DFT results

transition-state theory on HSE06-D3(BJ)//r²SCAN+rVV10 predicts that the reaction RuO4 → RuO4* (in which the surface's Si-N bond parts) at a full inhibitor layer of butyltrihydroxysilane (bound by Si(nBu)(OH)3 + NH2* → SiC4H11O3* + NH3; 3.4 per nm²) on amorphous Si3N4 with 4.3 NH2 and 4.3 NH per nm² (1.16 nm² cell, gas at 10 Pa) (remark: not checked against measurements; a structure isn't fully relaxed; from a constrained structure, not a true saddle; its edge-sharing tetrahedra may be unusually reactive; its electronic state is in doubt; one patch of a glass that a learned potential made; the final products' energy is unknown; the slab has a lower form; with estimated vibrations) has a lg(r_net / s⁻¹) per site, competing pathways excluded, T = 150 °C of -26.7, a lg(r_net / s⁻¹) per site, competing pathways excluded, T = 250 °C of -21.4 and a lg(r_net / s⁻¹) per site, competing pathways excluded, T = 350 °C of -17.7. transition-state theory on optB88-vdW//r²SCAN+rVV10 gives the reaction RuO4 → RuO3* + O* at a full inhibitor layer of isopropanol (bound by iPrOH → C3H7O* + ½ H2; 5.0 per nm²), less one molecule per cell, on clean TiN(100) surface (1.78 nm² cell, gas at 10 Pa) (remark: not checked against measurements; from a constrained structure, not a true saddle; its electronic state is in doubt; other bonds change too; with estimated vibrations) a lg(r_net / s⁻¹) per site, competing pathways excluded, T = 150 °C of 4.3, a lg(r_net / s⁻¹) per site, competing pathways excluded, T = 250 °C of 4.3 and a lg(r_net / s⁻¹) per site, competing pathways excluded, T = 350 °C of 4.2. transition-state theory on HSE06-D3(BJ)//r²SCAN+rVV10 predicts that the reaction O-H* + Hf(OtBu)4 → O-Hf(OtBu)3* + tBuOH (Hf(OtBu)4 = tetrakis(tert-butoxo)hafnium) at a full inhibitor layer of butanethiol (bound by BuSH + OH* → C4H9S* + H2O; 3.3 per nm²), less one molecule per cell, on amorphous HfO2 with 6.7 OH/nm² (1.19 nm² cell, gas at 10 Pa) (remark: not checked against measurements; an unconfirmed saddle; crowded by its periodic images; one patch of a glass that a learned potential made; the separated products may be too high; with estimated vibrations) has a lg(r_net / s⁻¹) per site, competing pathways excluded, T = 150 °C of 1.3, a lg(r_net / s⁻¹) per site, competing pathways excluded, T = 250 °C of -0.2 and a lg(r_net / s⁻¹) per site, competing pathways excluded, T = 350 °C of -1.2. transition-state theory on optB88-vdW//r²SCAN+rVV10 gives the reaction C2F3O* → CF3* + CO* at a full inhibitor layer of CF3COOH (bound by CF3COOH → C2OF3* + O* + ½ H2; 3.9 per nm²) on pristine Mo(110) (1.54 nm² cell) (remark: r2SCAN+rVV10 missed its lab check on layers' densities and losses; faster ways of decomposing weren't searched; the product can fall back, so it assumes a further step that takes 1 s; the products may lie far above their lowest places) a lg(r_net / s⁻¹) per site, competing pathways excluded, T = 150 °C of -15.8, a lg(r_net / s⁻¹) per site, competing pathways excluded, T = 250 °C of -12.8, a lg(r_net / s⁻¹) per site, competing pathways excluded, T = 350 °C of -10.7 and a lg(r_net / s⁻¹) per site, competing pathways excluded, T = 450 °C of -9.2. transition-state theory on optB88-vdW//r²SCAN+rVV10 gives the reaction Ru(dmbd)(CO)3 → C9H9O3Ru* + H* (by C-H scission; Ru(dmbd)(CO)3 = tricarbonyl(2,3-dimethylbutadiene)ruthenium) at a full inhibitor layer of acetic acid (bound by AcOH → C2H3O2* + ½ H2; 7.6 per nm²), less one molecule per cell, on bare Ru(0001) (1.57 nm² cell, gas at 10 Pa) (remark: not checked against measurements; a product has no bond to the surface, and might desorb; assumes that the H is carried off; with estimated vibrations) a lg(r_net / s⁻¹) per site, competing pathways excluded, T = 150 °C of -21.5, a lg(r_net / s⁻¹) per site, competing pathways excluded, T = 250 °C of -17.9 and a lg(r_net / s⁻¹) per site, competing pathways excluded, T = 350 °C of -15.5. transition-state theory on ωB97M-V//r²SCAN+rVV10 predicts that the reaction Ru(tmm)(CO)3 → Ru(tmm)(CO)2* + CO (Ru(tmm)(CO)3 = tricarbonyl(trimethylenemethane)ruthenium) at a full inhibitor layer of aniline (bound by aniline + OH* → C6H6N* + H2O; 2.3 per nm²) on hydroxylated m-ZrO2(-111) surface (4.5 bridging OH/nm²) (1.33 nm² cell, gas at 10 Pa) (remark: not checked against measurements; other bonds change too; with estimated vibrations) has a lg(r_net / s⁻¹) per site, competing pathways excluded, T = 150 °C of -16.7, a lg(r_net / s⁻¹) per site, competing pathways excluded, T = 250 °C of -13.7 and a lg(r_net / s⁻¹) per site, competing pathways excluded, T = 350 °C of -11.6. transition-state theory on optB88-vdW//r²SCAN+rVV10 gives the reaction O-[C3H9Si]* + MoO2Cl2 → O-MoOCl2(O[C3H9Si])* at a full inhibitor layer of hexamethyldisilazane (bound by SiMe3(NHSiMe3) + H* → SiC3H9* + SiC3H11N; 2.7 per nm²) on amorphous Al2O3 with 7.2 OH/nm² (1.11 nm² cell, gas at 10 Pa) (remark: not checked against measurements; one patch of a glass that a learned potential made; the product can fall back, so it assumes a further step that takes 1 s; the slab has a lower form; with estimated vibrations) a lg(r_net / s⁻¹) per site, competing pathways excluded, T = 250 °C of -9.4, a lg(r_net / s⁻¹) per site, competing pathways excluded, T = 400 °C of -10.2 and a lg(r_net / s⁻¹) per site, competing pathways excluded, T = 550 °C of -10.7. transition-state theory on rev-vdW-DF2//r²SCAN+rVV10 predicts that the reaction O-H* + Zr(NMe2)4 → O-Zr(NMe2)3* + HNMe2 (Zr(NMe2)4 = tetrakis(dimethylamido)zirconium) at a full inhibitor layer of (dimethylamino)trimethylsilane (bound by SiMe3(NMe2) + H* → SiC3H9* + C2H7N; 2.8 per nm²), less one molecule per cell, on amorphous SiO2 with 4.1 OH/nm² (1.45 nm² cell, gas at 10 Pa) (remark: not checked against measurements; from a constrained structure, not a true saddle; one patch of a glass that a learned potential made; the slab has a lower form; with estimated vibrations) has a lg(r_net / s⁻¹) per site, competing pathways excluded, T = 150 °C of -2.5, a lg(r_net / s⁻¹) per site, competing pathways excluded, T = 250 °C of -3.0 and a lg(r_net / s⁻¹) per site, competing pathways excluded, T = 350 °C of -3.4. transition-state theory on rev-vdW-DF2//r²SCAN+rVV10 predicts that the reaction O-H* + MoCl5 → O-MoCl4* + HCl at a full inhibitor layer of 3-hexyne (bound by hexyne + H* → C6H11*; 2.7 per nm²), less one molecule per cell, on amorphous TiO2 with 4.1 OH/nm² (1.46 nm² cell, gas at 10 Pa) (remark: not checked against measurements; an unconfirmed saddle; its electronic state is in doubt; one patch of a glass that a learned potential made; the separated products may be too high; with estimated vibrations) has a lg(r_net / s⁻¹) per site, competing pathways excluded, T = 250 °C of 1.0, a lg(r_net / s⁻¹) per site, competing pathways excluded, T = 400 °C of 0.7 and a lg(r_net / s⁻¹) per site, competing pathways excluded, T = 550 °C of 0.6. transition-state theory on optB88-vdW//r²SCAN+rVV10 gives the reaction HfCl4 → HfCl3* + Cl* at a full inhibitor layer of 2,2,6,6-tetramethyl-3,5-heptanedione (enol) (bound by Hthd → C11H19O2* + ½ H2; 1.3 per nm²) on bare W(110) (1.48 nm² cell, gas at 10 Pa) (remark: not checked against measurements; from a constrained structure, not a true saddle; the top may be a constrained point on the way into the layer; with estimated vibrations) a lg(r_net / s⁻¹) per site, competing pathways excluded, T = 150 °C of -3.9, a lg(r_net / s⁻¹) per site, competing pathways excluded, T = 250 °C of -4.3 and a lg(r_net / s⁻¹) per site, competing pathways excluded, T = 350 °C of -5.8. transition-state theory on optB88-vdW//r²SCAN+rVV10 gives the reaction C4H10N* + H2 → BuNH2 + H* at a full inhibitor layer of butylamine (bound by BuNH2 → C4H10N* + ½ H2; 6.1 per nm²) on pristine Cu(111) (1.48 nm² cell, gas at 10 Pa) (remark: r2SCAN+rVV10 missed its lab check on layers' densities and losses; a higher saddle may lie on the way; an unconfirmed saddle; the saddle may be that of another motion; with estimated vibrations) a lg(r_net / s⁻¹) per site, competing pathways excluded, T = 150 °C of -6.3, a lg(r_net / s⁻¹) per site, competing pathways excluded, T = 250 °C of -4.3, a lg(r_net / s⁻¹) per site, competing pathways excluded, T = 350 °C of -3.0 and a lg(r_net / s⁻¹) per site, competing pathways excluded, T = 450 °C of -2.0. transition-state theory on HSE06-D3(BJ)//r²SCAN+rVV10 gives the reaction O-H* + HfCp(OMe)3 → O-Hf(C5H5)(OMe)2* + MeOH (HfCp(OMe)3 = (cyclopentadienyl)trimethoxohafnium) on amorphous MoO3 with 4.1 OH per nm² (a model of molybdenum's native oxide) (1.46 nm² cell, gas at 10 Pa) (remark: r2SCAN+rVV10 missed its lab check on sticking probabilities; an upper limit; from a constrained structure, not a true saddle; includes a rearrangement of the surface; one patch of a glass that a learned potential made; with estimated vibrations) a lg(r_net / s⁻¹) per site, competing pathways excluded, T = 150 °C of 4.1, a lg(r_net / s⁻¹) per site, competing pathways excluded, T = 250 °C of 3.0, a lg(r_net / s⁻¹) per site, competing pathways excluded, T = 350 °C of 1.7 and a lg(r_net / s⁻¹) per site, competing pathways excluded, T = 450 °C of 0.8.